When (0001)-oriented wurtzite-type Al0.67Sc0.33N between B-terminated TiB2(0001) electrodes at zero bias (8 cation planes thick, ordered alloy with zigzag chains of the rarer cation, AlB2-type TiB2 strained to fit the film, abrupt single-domain model, at the interface that the polarization points toward) is calculated with r2SCAN+rVV10 (remark: not checked against measurements; the electrode is strained by up to 6.8%; an electrode reconstructed), the areal density of contacts from the film's Al to the electrode's B is 7.2 per nm², the shortest length of contacts from the film's Al to the electrode's B is 2.30 Å, the mean length of contacts from the film's Al to the electrode's B is 2.30 Å, the areal density of contacts from the film's Sc to the electrode's B is 21.7 per nm², the shortest length of contacts from the film's Sc to the electrode's B is 2.63 Å and the mean length of contacts from the film's Sc to the electrode's B is 2.64 Å.